Calculated properties

Crystal, System, Method, Bader charge on the reacting Ti atom in the transition state [e], Bader charge on the reacting N atom in the transition state [e], Bader charge on the reacting C atom in the transition state [e], Bader charge on the reacting H atom in the transition state [e]
bare TiN(100), "reaction LaCp3 → C15H14La* + H* (by C-H scission, with the H going to the surface's N; LaCp3 = tris(cyclopentadienyl)lanthanum), 1.16 nm² cell", r2SCAN+rVV10, 1.87, -1.73, -0.55, 0.36